crystal & space group & case & theory & remark & result \\
\hline
LuAgP$_{2}$S$_{6}$ & P$\bar{3}$1c, no. 163 & - & HSE & - & calculated layer band gap 3.40 eV \\
(100) Th3P4-type La$_{3}$Te$_{4}$ surface & - & outermost layer half a plane of La, subsurface 2 Te & r²SCAN+rVV10 & - & outer atoms move out from slab middle (La) -0.38 Å \\
PtSi3P2 & P1 & Se on P's site, site 1a at 0.44 0.68 0.33 & HSE & further charges may be stable & transition level above valence band (+1/0) 1.01 eV; transition level below conduction band (+1/0) 0.01 eV \\
Ag2BiSbSe4 & Imma & Sr on Ag's site, site 4a at 0 0 0, in the growth that favours it most & r²SCAN with HSE06 band edges & further charges may be stable & formation energy with Fermi level at valence band top (charge +1) 0.21 eV; formation energy with Fermi level at valence band top (charge 0) 0.87 eV \\
Bi$_{3}$InSn$_{2}$Se$_{8}$ & C2/m, no. 12 & Li$_{Sn}$ & DD-RSH-CAM & - & transition level above valence band (+1/-1) 0.22 eV; transition level below conduction band (+1/-1) 0.37 eV \\
MgCd$_{2}$ZnTe$_{4}$ & I$\bar{4}$, no. 82 & Va$_{Cd}$, site 2c at 0 0.5 0.25 & HSE & further charges may be stable & transition level above valence band (+2/0) 0.34 eV; transition level below conduction band (+2/0) 1.80 eV; transition level above valence band (0/-2) 0.70 eV; transition level below conduction band (0/-2) 1.44 eV \\
BN (boron nitride) & - & F$_{i}$ diffusion, hexagonal, q = -1 & r²SCAN & this method missed its lab check & migration barrier (within the (0 0 1) plane) 0.49 eV \\
La$_{2}$SiO$_{5}$ (lanthanum monosilicate) & C2/c, no. 15 & F$_{O}$, site 4e at 0 0.25 0.25, in the growth that favours it most & r²SCAN with HSE06 band edges & - & formation energy with Fermi level in mid gap -0.79 eV \\
tetragonal strontium zirconium trioxide & - & O$_{i}$, in the growth that favours it most & r²SCAN with HSE06 band edges & further charges may be stable; The perfect crystal gains by a distortion that a defect or a carrier set off in another calculation, so it is probably unstable at 0 K, and these numbers are for the undistorted form & formation energy with Fermi level in mid gap 1.30 eV \\
(10$\bar{1}$10) Ti$_{5}$C$_{4}$O surface & R$\bar{3}$m, no. 166 & outermost layer Ti$_{5}$C$_{4}$O, subsurface Ti$_{5}$C$_{4}$O & r²SCAN & - & work function 3.62 eV \\
(10$\bar{1}$4) rhombohedral ferric fluoride surface & - & outermost layer F, subsurface FeF, from the bulk band edges & r²SCAN+U & - & ionization potential 11.28 eV \\
Na2MgCl4 & Pbam & (010) surface, ending in Cl over Mg, from the bulk band edges & r²SCAN & - & ionization potential 7.85 eV \\
Tl2Te3 & C2/c & (001) surface, ending in Te over Tl, from the bulk band edges & r²SCAN+rVV10 & - & ionization potential 4.53 eV \\
Bi2InS4Cl & C2/m & (001) surface, ending in half a plane of Cl over S & r²SCAN+rVV10 & - & outer atoms move out from slab middle (Cl) 0.11 Å \\
(10$\bar{1}$0) β-Zr$_{2}$N$_{2}$S surface & - & outermost layer half a plane of S, subsurface ZrN, from the bulk band edges & r²SCAN & - & electron affinity 4.41 eV \\
skippenite (Bi$_{2}$TeSe$_{2}$) & - & (0001) surface plane, outermost layer Se, subsurface Bi & r²SCAN+rVV10 & - & surface energy 0.15 J/m² \\